InGaZnO4 (amorphous, low density, 5.24 g/cm³), O atom (bonded to 1 In and 3 Zn; 3.75 Å from the defect) at an O vacancy (charge +2; the missing O was bonded to 1 In, 1 Ga and 1 Zn; nearest metals In at 2.6 Å, Zn at 2.9 Å and Zn at 3.4 Å) / LAK on r2SCAN geometries (remark: such values missed their lab check; a learned potential made the glass; includes a lasting rearrangement of the glass) / quadrupole coupling C_Q of ¹⁷O 1.95 MHz